Calculated properties

compound & symmetry & case & theory & remark & result \\
\hline
HfO$_{2}$ (polar orthorhombic, Pca2_1) co-doped with La on 6.25% and Al on 6.25% of cation sites, with charge-compensating vacancies on 3.12% of the O sublattice & - & stress-free boundary conditions, one quasirandom Hf$_{28}$La$_{2}$Al$_{2}$O$_{62}$ simulation cell, whole-cell polarization switching that swaps polar and spacer layers & r2SCAN+rVV10 & this method missed its lab check; the polar phase is strongly distorted; includes an atom's hop to another site; real films switch at far lower fields & intrinsic coercive field from the maximum slope of the switching path, forward 8.5 MV/cm; ideal coercive field from the steepest point of the switching energy profile, backward 7.1 MV/cm \\
(001)-oriented silicon with an otherwise bare 2×1 surface and rebonded SB step edges & - & reaction Br* + H* → HBr(g) (recombinative desorption) at two neighbouring rebonded atoms at a step's foot (Si-Br and Ge-H), slab model with a 4.73 nm² lateral cell & HSE06-D3(BJ)//r2SCAN+rVV10 & r2SCAN+rVV10 missed its lab check on barriers; a structure isn't fully relaxed; no saddle was found; the steps were kept buckled, though a level form with spins is lower in some methods & barrier height 2.68 eV \\
bare W(110) & - & ZrCl4 adsorbed on a full inhibitor layer of butanethiol (bound by BuSH → C4H9* + S* + ½ H2; 2.7 per nm²), 1.48 nm² cell & optB88-vdW//r2SCAN+rVV10 & not checked against measurements & molecular adsorption energy (negative if bound) -1.22 eV \\
Al/Ta co-substituted HfO$_{2}$ (monoclinic, P21/c) with cation fractions of 3.12% and 3.12%, respectively & - & fully relaxed, single Hf$_{30}$AlTaO$_{64}$ SQS & HSE06 on r2SCAN+rVV10 geometries & not checked against measurements & calculated energy band gap (counting any defect levels) 5.24 eV \\
Rh & Fm$\bar{3}$m, No. 225 & B interstitial migration, at the highest-energy saddle point for 3D diffusion, B coordinated by 4 Rh & r²SCAN & rough, from a coarse k-mesh & relaxation volume 12.3 Å3 \\
formation of the neutral complex [Ni(C$_{3}$H$_{2}$O$_{4}$)(H$_{2}$O)$_{4}$] from [Ni(H$_{2}$O)$_{6}$]²⁺ and C$_{3}$H$_{2}$O$_{4}$²⁻ with release of 2 H$_{2}$O in aqueous solution & - & ligand, in any protonation state: malonate & LC-ωPBE-D3(BJ)/SMD//B3LYP-D4 with no outer waters & the same calculation in ωB97M-V/SMD missed its lab check; the method's mean absolute error on like measurements is 8.8 log units & log10 K$_{assoc}$ at T = 25 °C 15.3 \\
amorphous Al2O3 with 7.2 OH per nm² & - & reaction SiH3Cl → SiH3* + Cl*, 1.11 nm² cell & HSE06-D3(BJ)//r2SCAN+rVV10 & r2SCAN+rVV10 missed its lab check on barriers; a lower path may exist; includes a surface proton's move; one patch of a glass that a learned potential made; the slab has a lower form & barrier height measured from the adsorbed state 1.29 eV \\
the reaction SiIN(C(CH3)(NCH(CH3)2))(CH(CH3)2)* → iPr-amd* + SiI* on Si-terminated NiSi2(111) & - & iPr-amd: N,N'-diisopropylacetamidinate & optB88-vdW//rev-vdW-DF2 & the same calculation in rev-vdW-DF2 missed its lab check; the surface itself rearranges; a lower path, on which other bonds change too, may exist & E$_{a}$ from the adsorbed reactant 0.91 eV \\
gas-phase ion-pair formation e⁻ + Rh(acac)(C2H4)2 → Rh(C2H4)2⁺ + acac⁻ + e⁻ & - & acac: acetylacetonato & ωB97M-V//ωB97X-D3(BJ) & not checked against measurements; a ground state's spin is unsure & thermochemical threshold at 0 K 7.87 eV \\
amorphous oxide with a metal composition of In:Ga:Zn = 10:1:1 & - & O atom (bonded to 4 In at 2.11 to 2.32 Å), defect-free, melt-quenched sample 2 & HSE06 on r2SCAN geometries & such values missed their lab check; a learned potential made the glass; the sign means little, as η is near 1 & NQCC C_Q for ¹⁷O 2.43 MHz \\
β-Si$_{3}$N$_{4}$ & P6$_{3}$/m, No. 176 & defect pair of Si-site B and N-site C, charge +1, C1 symmetry, local vibrational mode: the 3rd highest of 3, in a phonon gap & PBEsol at r2SCAN's lattice & its lab check passed, but had no case like this & harmonic vibrational frequency 844 cm^-1 \\
Ru(C2H5)Cp(CO) adsorbed on Ru(10-15) & - & - & optB88-vdW//rev-vdW-DF2 & the same calculation in rev-vdW-DF2 missed its lab check & formation energy relative to Ru(s), CH$_{4}$(g), H$_{2}$O(g) and H$_{2}$(g) 5.41 eV \\
F adatom on Mo(321) precovered with 10.8 F atoms per nm² & - & slab area 1.11 × 10⁻¹⁴ cm² per cell & RPBE//rev-vdW-DF2 & the same calculation in rev-vdW-DF2 missed its lab check on clean surfaces & energy of adsorption (negative = exothermic) -3.91 eV; coverage-induced change in adsorption energy from the clean surface (positive if weaker) 1.44 eV \\
sublimation 1/2 Cu2(C14H25N2O)2(s) → CuC14H25N2O(g) (C14H25N2O has SMILES COC(=NC1CCCCC1)[N-]C1CCCCC1) & - & molecular solid, P21/c, 2 f.u. per primitive cell & rev-vdW-DF2 & this method missed its lab check on differences between like compounds & zero-point energy change on sublimation -6.2 kJ/mol \\
clean W(110) vs. a-Si$_{3}$N$_{4}$ bearing 4.3 NH$_{2}$/nm² and 4.3 NH/nm² & - & initial uptake of bis(acetylacetonato)dioxomolybdenum with no inhibitor, P$_{prec}$ = 10 Pa & transition-state theory on optB88-vdW//r2SCAN+rVV10 (no better than guessing on published processes) & r2SCAN+rVV10 missed its lab check on sticking probabilities; first steps on ideal surfaces, not a film's selectivity; one patch of a glass that a learned potential made; the slab has a lower form; this approach missed its lab check on selectivity; uptake on Si3N4 may be too low; uptake on W(110) may be too high & log10 uptake rate on W(110) minus log10 uptake rate on Si$_{3}$N$_{4}$ at 150 °C 0.1; log10 uptake rate on W(110) minus log10 uptake rate on Si$_{3}$N$_{4}$ at 250 °C 0.8; log10 uptake rate on W(110) minus log10 uptake rate on Si$_{3}$N$_{4}$ at 350 °C 1.7 \\
C on S's site beside C on S's site in the same plane in free-standing monolayer 2H-MoS2 & - & - & HSE06 & a lower bound, as the guest's own compounds aren't counted; not checked against measurements & formation energy in the neutral charge state in the Mo-rich limit, with C referenced to graphite 5.01 eV; formation energy in the neutral charge state in the S-rich limit, with C referenced to graphite 7.94 eV \\
gaseous Al(OEt)2 & - & name: diethoxoaluminium & r2SCAN-D4//ωB97X-D3(BJ) & not checked against measurements & vertical ionization potential 7.98 eV; adiabatic ionization energy (rearranged cation) 6.70 eV; vertical first electron affinity 0.92 eV; adiabatic electron affinity (EA_a) 1.37 eV; VDE of the anion 1.75 eV \\
diamond cubic Si & Fd$\bar{3}$m, No. 227 & Os at an interstitial site, charge 0, spin 1, about Td symmetry, nucleus: Si with 4 Si at 2.35 to 2.36 Å, 5.95 Å from the atom with the most spin, mean of 12 alike & PBEsol on HSE06 geometries & - & local spin population from Voronoi analysis 0.010 electrons \\
Al-terminated Al$_{3}$Ti(110) slab with N substituted at one Al site 4.0 Å below the surface & - & relaxed N position: off-site & BEEF-vdW on rescaled rev-vdW-DF2 geometries & the same calculation in rev-vdW-DF2 missed its lab check on pure metals & substitution energy of N for Al (N referenced to gas-phase NH$_{3}$ minus 3/2 H$_{2}$, Al to solid Al) 1.40 eV \\
wurtzite GaN & - & Ga-site Co, total magnetic moment 4 μB for q = 0 and 3 μB for q = -1 & r2SCAN + one-dimensional multiphonon theory with HSE06 coupling & other routes probably dominate; depends on where the coupling is taken; such values missed their lab check badly, and real capture can be far faster & direct non-radiative multiphonon capture cross-section for electrons at room temperature, defect initially in charge state 0 1.4e-19 cm² \\
GaAs (F-43m) with S replacing 3.7% of the As atoms (8.1×10²⁰ cm⁻³) & - & non-SOC calculation, ordered array of neutral impurities, host at its undoped r2SCAN lattice constants & HSE06 on r2SCAN geometries & not checked against measurements; the sampled k-points may miss some valleys & Fermi energy above the conduction band edge for jellium doping of the pure host to the same electron density 0.777 eV \\
amorphous oxide with a metal composition of In:Ga:Zn = 4:1:1 & - & In atom (bonded to 5 O; to 4 O without the defect; 2.89 Å from the defect) at interstitial H (charge -1; as H on metal; nearest metals In at 1.9 Å, In at 2.1 Å, In at 2.9 Å, In at 3.0 Å and Zn at 3.4 Å) & r²SCAN & not checked against measurements; a learned potential made the glass; usually not the lowest form at this charge; without the cell's charged background, about 0.2 eV higher per unit of positive charge; with the core hole its sign may differ & initial-state ΔBE(In 1s) vs. the In mean in the defect-free film 0.12 eV; change in the atom's initial-state In 1s binding energy on introducing the defect -0.32 eV \\
amorphous In-Ga-Zn oxide (In:Ga:Zn = 2:2:1) & - & Ga atom (neighbours O at 1.88, 1.89, 1.95, 2.01 and 2.08 Å; nearest metal Zn at 2.80 Å), defect-free, quenched sample 6 & r²SCAN & not checked against measurements; a learned potential made the glass & initial-state ΔBE(Ga 1s) vs. the Ga mean in the defect-free film -0.08 eV \\
perovskite SrTiO3 with 1 Hf for Ti in 4 formula units & - & (110) film at +2% biaxial strain, space group P1, pseudocubic axes a ≤ b, single domain at 0 K and fixed strain & PBEsol & the same calculation in r2SCAN+rVV10 missed its lab check; for one orientation of the dopants; seems to include a switch that may be irreversible; the cell is polar, so this may be a frozen ferroelectric's response; r2SCAN+rVV10 missed a lab check of how strain shifts anatase's soft mode; omits the quantum motion that keeps real SrTiO3 non-polar & change in out-of-plane polarization from 0 to 1 MV/cm, for the softer sign of the field 19.14 μC cm⁻²; capacitive energy density at 1 MV/cm (E ⊥ film plane, softer bias direction) 7.69 J/cm³ \\